the gas-phase reaction ZrI(OMe)3 → ZrI(OMe)2 + OMe | a collision-limit estimate on ωB97M(2)//PBE0-D3(BJ) (remark: not checked against measurements) | upper-limit estimate of log10(k_∞ / s⁻¹) at T = 200 °C: -33.3 | upper-limit estimate of log10(k_∞ / s⁻¹) at T = 300 °C: -24.0 | upper-limit estimate of log10(k_∞ / s⁻¹) at T = 400 °C: -17.5
gas-phase reaction SiCl2(NH3) → SiCl2 + NH3 | a collision-limit estimate on ωB97M(2)//PBE0-D3(BJ) (remark: not checked against measurements) | upper-limit estimate of log10(k_∞ / s⁻¹) at T = 200 °C: 7.8 | upper-limit estimate of log10(k_∞ / s⁻¹) at T = 300 °C: 9.4 | upper-limit estimate of log10(k_∞ / s⁻¹) at T = 400 °C: 10.5
gas-phase reaction CuCp(C2H4) → CuCp + C2H4 | a collision-limit estimate on CCSD(T)//PBE0-D3(BJ) (remark: not checked against measurements) | upper-limit estimate of log10(k_∞ / s⁻¹) at T = 200 °C: -4.2 | upper-limit estimate of log10(k_∞ / s⁻¹) at T = 300 °C: -0.5 | upper-limit estimate of log10(k_∞ / s⁻¹) at T = 400 °C: 2.1
the gas-phase reaction GaBr3(NHMe2) → GaBr3 + HNMe2 | a collision-limit estimate on r²SCAN-D4//PBE0-D3(BJ) (remark: not checked against measurements) | upper-limit estimate of log10(k_∞ / s⁻¹) at T = 200 °C: 2.5 | upper-limit estimate of log10(k_∞ / s⁻¹) at T = 300 °C: 5.3 | upper-limit estimate of log10(k_∞ / s⁻¹) at T = 400 °C: 7.3
gas-phase reaction SbF → Sb + F | a collision-limit estimate on CCSD(T)//PBE0-D3(BJ) (remark: not checked against measurements) | upper-limit estimate of log10(k_∞ / s⁻¹) at T = 200 °C: -27.7 | upper-limit estimate of log10(k_∞ / s⁻¹) at T = 300 °C: -20.3 | upper-limit estimate of log10(k_∞ / s⁻¹) at T = 400 °C: -15.0
gas-phase reaction SiH3(NHMe) → SiH3 + NHMe | a collision-limit estimate on r²SCAN-D4//PBE0-D3(BJ) (remark: not checked against measurements) | upper-limit estimate of log10(k_∞ / s⁻¹) at T = 200 °C: -22.1 | upper-limit estimate of log10(k_∞ / s⁻¹) at T = 300 °C: -15.1 | upper-limit estimate of log10(k_∞ / s⁻¹) at T = 400 °C: -10.2
gas-phase reaction Li(guan) → Li + guan, guan: N,N'-diisopropyl-2-dimethylamidoguanidinato | a collision-limit estimate on r²SCAN-D4//PBE0-D3(BJ) (remark: not checked against measurements) | upper-limit estimate of log10(k_∞ / s⁻¹) at T = 200 °C: -20.4 | upper-limit estimate of log10(k_∞ / s⁻¹) at T = 300 °C: -13.9 | upper-limit estimate of log10(k_∞ / s⁻¹) at T = 400 °C: -9.3
gas-phase reaction VMe4 → VMe3 + Me | a collision-limit estimate on PBE0-D3(BJ) (remark: not checked against measurements) | upper-limit estimate of log10(k_∞ / s⁻¹) at T = 200 °C: -5.1 | upper-limit estimate of log10(k_∞ / s⁻¹) at T = 300 °C: -1.0 | upper-limit estimate of log10(k_∞ / s⁻¹) at T = 400 °C: 1.8
the gas-phase reaction TiPhCl3 → TiCl3 + Ph | a collision-limit estimate on ωB97M(2)//PBE0-D3(BJ) (remark: not checked against measurements) | upper-limit estimate of log10(k_∞ / s⁻¹) at T = 200 °C: -10.7 | upper-limit estimate of log10(k_∞ / s⁻¹) at T = 300 °C: -5.5 | upper-limit estimate of log10(k_∞ / s⁻¹) at T = 400 °C: -1.9
gas-phase reaction In(CH2SiMe3)Cl2 → InCl2 + CH2SiMe3 | a collision-limit estimate on ωB97M(2)//PBE0-D3(BJ) (remark: not checked against measurements) | upper-limit estimate of log10(k_∞ / s⁻¹) at T = 200 °C: -10.7 | upper-limit estimate of log10(k_∞ / s⁻¹) at T = 300 °C: -5.3 | upper-limit estimate of log10(k_∞ / s⁻¹) at T = 400 °C: -1.5
gas-phase reaction RhCp(CO)2 → Rh(CO)2 + Cp | a collision-limit estimate on ωB97M-V//PBE0-D3(BJ) (remark: not checked against measurements; unsure, as CCSD(T) disagrees) | upper-limit estimate of log10(k_∞ / s⁻¹) at T = 200 °C: -20.2 | upper-limit estimate of log10(k_∞ / s⁻¹) at T = 300 °C: -13.1 | upper-limit estimate of log10(k_∞ / s⁻¹) at T = 400 °C: -8.1
the gas-phase reaction TaF4Cl → TaF4 + Cl | a collision-limit estimate on CCSD(T)//PBE0-D3(BJ) (remark: not checked against measurements) | upper-limit estimate of log10(k_∞ / s⁻¹) at T = 200 °C: -28.5 | upper-limit estimate of log10(k_∞ / s⁻¹) at T = 300 °C: -20.5 | upper-limit estimate of log10(k_∞ / s⁻¹) at T = 400 °C: -15.0
gas-phase reaction Ta(NEt2)5 → Ta(NEt2)4 + NEt2 | a collision-limit estimate on ωB97M-V//PBE0-D3(BJ) (remark: not checked against measurements) | upper-limit estimate of log10(k_∞ / s⁻¹) at T = 200 °C: -5.5 | upper-limit estimate of log10(k_∞ / s⁻¹) at T = 300 °C: -0.7 | upper-limit estimate of log10(k_∞ / s⁻¹) at T = 400 °C: 2.6
gas-phase reaction Cu(hfac)(vtms) → Cu(hfac) + SiMe3(vinyl), hfac: hexafluoroacetylacetonato, vtms: vinyltrimethylsilane | a collision-limit estimate on CCSD(T)//PBE0-D3(BJ) (remark: not checked against measurements) | upper-limit estimate of log10(k_∞ / s⁻¹) at T = 200 °C: -1.2 | upper-limit estimate of log10(k_∞ / s⁻¹) at T = 300 °C: 2.5 | upper-limit estimate of log10(k_∞ / s⁻¹) at T = 400 °C: 5.0
gas-phase reaction Bi(nPr)Cl2 → BiCl2 + nPr | a collision-limit estimate on CCSD(T)//PBE0-D3(BJ) (remark: not checked against measurements) | upper-limit estimate of log10(k_∞ / s⁻¹) at T = 200 °C: -3.4 | upper-limit estimate of log10(k_∞ / s⁻¹) at T = 300 °C: 0.6 | upper-limit estimate of log10(k_∞ / s⁻¹) at T = 400 °C: 3.4
gas-phase reaction ScCp2(OMe) → ScCp2 + OMe | a collision-limit estimate on ωB97M-V//PBE0-D3(BJ) (remark: not checked against measurements; unsure, as CCSD(T) disagrees) | upper-limit estimate of log10(k_∞ / s⁻¹) at T = 200 °C: -28.1 | upper-limit estimate of log10(k_∞ / s⁻¹) at T = 300 °C: -19.9 | upper-limit estimate of log10(k_∞ / s⁻¹) at T = 400 °C: -14.1